{"formula": "AgCrSe2", "sg": "R3m", "case": "biaxial ε_∥ = +3%, (11-20) plane", "xc": "DFT-PBE", "maximum local spin moment [μ_B]": 2.816, "elastic strain energy [meV atom⁻¹]": 13.12, "average in-plane stress (tensile positive) [GPa]": 3.250, "experimental value": "unstrained AgCrSe2 (R3m): ordered moment 2.7 μB (for Cr, neutron diffraction)"}